{"compound": "Hg₃Ni₄Si (mercury nickel silicide)", "space_group": "P4/mmm", "system": "at 9 GPa", "method": "revTPSS", "calculated bandgap [eV]": 0.00}
{"compound": "FeCo₄Cu₃ intermetallic", "space_group": "Pmmm", "system": "biaxial ε∥ = +2%, (100) plane", "method": "DFT (PBEsol)", "calculated bandgap [eV]": 0.00}
{"compound": "NaCaScF₆ (sodium calcium scandium fluoride)", "space_group": "P3", "method": "PET-MAD-S 1.6 (machine-learned potential)", "enthalpy of formation [eV per atom]": -3.99}
{"compound": "SnPb₄S₂Te₃", "space_group": "I4mm", "system": "(001) plane strained biaxially by +1.6%, remaining dimensions unchanged", "method": "DFT (PBEsol)", "remark": "doubtful: the gap is so narrow that the bands may be crossed or inverted", "calculated bandgap [eV]": 0.09}
{"compound": "ordered Al₂Se₂Te₀.₅S₀.₅", "space_group": "Pmm2", "system": "biaxial ε∥ = +3%, (100) plane", "method": "DFT (PBEsol)", "E_strained − E_unstrained [meV/atom]": 8.597, "average in-plane stress (σxx + σyy)/2 (tensile > 0) [GPa]": 1.674}
{"compound": "CCl3F3Si", "space_group": "C2/m", "system": "at 3 GPa", "method": "BEEF-vdW", "CBM effective mass [m_0]": 2.10}
{"compound": "FeIn₅ intermetallic", "space_group": "I4/mcm", "method": "r2SCAN meta-GGA", "V/N [Å^3/atom]": 23.0}
{"compound": "Cd₂Zr₃O₈ (cadmium zirconium oxide)", "space_group": "C2/m", "system": "biaxial ε∥ = +1%, (010) plane", "method": "DFT (PBEsol)", "remark": "doubtful", "harmonic mean of the directional hole effective masses [m_0]": 1.584}
{"compound": "BaLaTi₂N₅ (barium lanthanum titanium nitride)", "space_group": "P4/mmm", "method": "DFT-LDA", "electronic DOS in a window of about ±0.2 eV centered on the Fermi energy [states/eV per atom]": 0.621}
{"compound": "Mn₅HgS₄Se₂", "space_group": "P3m1", "system": "with the lattice vectors of Cd₅HgS₄Se₂", "method": "HSE06 hybrid DFT", "average nearest-neighbor distance ⟨dNN⟩ [angstrom]": 2.555, "⟨d⟩ from the Mn site to its 4 NNs [angstrom]": 2.580}
{"compound": "Ti7Co", "space_group": "Im-3m", "method": "HISS", "V/N [Å^3/atom]": 16.0}
{"compound": "PdSn3", "space_group": "Pmmn", "system": "+1% biaxial strain in the (001) plane, other dimensions held", "method": "r2SCAN meta-GGA", "remark": "doubtful: the k-mesh, or the interpolation on it, may be too coarse", "electronic DOS in a window of about ±0.2 eV centered on the Fermi energy [states/eV per atom]": 0.450}
{"compound": "C₆H₆N₂OSe₂", "space_group": "P2₁", "method": "revTPSS", "remark": "doubtful", "CBM effective mass [m_0]": 5.30}
{"compound": "Mg4RuCu3", "space_group": "P4/mmm", "method": "r2SCAN meta-GGA", "electronic DOS in a window of about ±0.2 eV centered on the Fermi energy [states/eV per atom]": 0.332, "shear modulus (VRH average) [GPa]": 43.27, "Young's modulus (Voigt–Reuss–Hill average) [GPa]": 111.7, "elastic tensor component C11 [GPa]": 175.8, "elastic tensor component C12 [GPa]": 17.39, "elastic tensor component C13 [GPa]": 71.63}
{"compound": "ordered Sr₀.₅Ca₀.₅RuO₃", "space_group": "P4/mmm", "method": "DFT (PBEsol)", "electronic DOS in a window of about ±0.2 eV centered on the Fermi energy [states/eV per atom]": 0.572, "spin polarization ratio near the Fermi energy [%]": 9.73, "largest local magnetic moment (spin contribution) [μB]": 1.030}
{"compound": "Mo₄CrMn₃ intermetallic", "space_group": "P4/mmm", "system": "biaxial ε∥ = +2%, (001) plane", "method": "r2SCAN meta-GGA", "remark": "doubtful", "electronic DOS in a window of about ±0.2 eV centered on the Fermi energy [states/eV per atom]": 0.909, "spin polarization ratio near the Fermi energy [%]": 42.66, "largest local magnetic moment (spin contribution) [μB]": 2.885, "E_strained − E_unstrained [meV/atom]": 7.204, "average in-plane stress (σxx + σyy)/2 (tensile > 0) [GPa]": 4.179}